DFT results

1. Li2PbGeS4 (space group I-42m, tetragonal): r2SCAN cell volume per atom 20.9 Å3/atom